Simulation summary

With r2SCAN on r2SCAN+rVV10 geometries, we obtain for a C atom (in C2H5S; bonded to 2 H, C and S) of reacted EtSH (split into C2H5S (on Al) and H (on O)) on bare α-Al2O3(1-102) (coverage 0.82 per nm²) (remark: other products may be lower) a Bader charge of C (ground state) of -0.03 e, a Bader charge of C (with the core hole, counting its charge) of -1.08 e and an adsorbate's gain of Bader electrons with the core hole (which overstates the charge transfer) of 0.15.

Calculations on a C atom (bonded to O and 2 C; one of 2 alike) of intact adsorbed hexafluoroacetylacetone (enol) on fluorinated wurtzite-phase ZnO(101̄0) carrying 11.9 F/nm² (surface concentration Γ = 0.75 nm⁻²) with r2SCAN on r2SCAN+rVV10 geometries (remark: the surface is metastable, as it has a lower form; at best metastable, as a reacted form is lower; a bond of the surface opens) yield a Bader charge of C (ground state) of 0.81 e and a range of the initial-state C 1s shifts over the like atoms (highest less lowest) of 0.14 eV.

With r2SCAN on r2SCAN+rVV10 geometries, we obtain for a C atom (bonded to 3 H and C; one of 6 alike) of intact adsorbed 2,2,6,6-tetramethyl-3,5-heptanedione (enol) on O-precovered Ru(0001) (0.25 ML, hcp sites, 2×2) (surface concentration Γ = 0.57 nm⁻²) a Bader charge of C (ground state) of 0.02 e, a Bader charge of C (with the core hole, counting its charge) of -1.10 e, an adsorbate's gain of Bader electrons with the core hole (which overstates the charge transfer) of 0.37 and a range of the initial-state C 1s shifts over the like atoms (highest less lowest) of 0.66 eV.

With r2SCAN on r2SCAN+rVV10 geometries, we obtain for a C atom (in CH3; bonded to 3 H, and to Si of the surface) of reacted GaMe3 (split into C2H6ClGa (with Cl from the slab, with no bond to the surface) and CH3 (on Si)) on SiO₂(101) (α-cristobalite, 4.9 Cl nm⁻²) (surface concentration Γ = 0.61 nm⁻²) (remark: other products may be lower) a Bader charge of C (ground state) of -0.76 e, a Bader charge of C (with the core hole, counting its charge) of -1.47 e and an adsorbate's gain of Bader electrons with the core hole (which overstates the charge transfer) of 0.21.

With r2SCAN on r2SCAN+rVV10 geometries, we obtain for a C atom (in C5HF6O2; bonded to 3 F and C; C-F 1.32 to 1.39 Å, C-C 1.55 Å) of reacted hexafluoroacetylacetone (enol) (split into C5HF6O2 (on Hf) and H (on O)) on fluorinated monoclinic HfO₂(001) with 7.6 × 10¹⁴ bridging F atoms/cm² (surface concentration Γ = 0.95 nm⁻²) (remark: one of several forms of this termination; the surface is metastable, as it has a lower form; other products may be lower) a Bader charge of C (ground state) of 1.84 e.

Calculations on a C atom (bonded to 3 H and N; the higher in binding energy of 2 such) of intact adsorbed SiMe3(NMe2) on bare 4H-SiC(11-20) (coverage 0.93 per nm²) with r2SCAN on r2SCAN+rVV10 geometries (remark: at best metastable, as a reacted form is lower) yield a Bader charge of C (ground state) of 0.27 e, a Bader charge of C (with the core hole, counting its charge) of -0.83 e and an adsorbate's gain of Bader electrons with the core hole (which overstates the charge transfer) of 0.17.

Calculations on a C atom (bonded to 3 H and O; one of 4 alike) of intact adsorbed Hf(OMe)4 on anatase TiO₂(001) hydroxylated to 4.7 terminal OH groups/nm² (surface concentration Γ = 0.78 nm⁻²) with r2SCAN on r2SCAN+rVV10 geometries (remark: the real surface's full reconstruction is left out) yield a Bader charge of C (ground state) of 0.41 e, a Bader charge of C (with the core hole, counting its charge) of -0.60 e, an adsorbate's gain of Bader electrons with the core hole (which overstates the charge transfer) of 0.20 and a range of the initial-state C 1s shifts over the like atoms (highest less lowest) of 0.19 eV.

Calculations on a C atom (bonded to 3 H and N; one of 8 alike) of intact adsorbed Hf(NMe2)4 on bare hexagonal La₂O₃(0001) surface (surface concentration Γ = 0.83 nm⁻²) with r2SCAN on r2SCAN+rVV10 geometries yield a Bader charge of C (ground state) of 0.36 e and a range of the initial-state C 1s shifts over the like atoms (highest less lowest) of 0.66 eV.

With r2SCAN on r2SCAN+rVV10 geometries, we obtain for a C atom (in C5H7O2; bonded to 3 H and C; one of 2 alike) of reacted acetylacetone (enol) (split into C5H7O2 (on Si) and H (on Si)) on bare 2×2 adatom–rest-atom reconstructed (111) face of Si (surface concentration Γ = 0.65 nm⁻²) (remark: the real surface's full reconstruction is left out; other products may be lower; less sure, as electrons probably drifted into a level that the hole pulls down) a Bader charge of C (with the core hole, counting its charge) of -1.14 e and an adsorbate's gain of Bader electrons with the core hole (which overstates the charge transfer) of 0.40.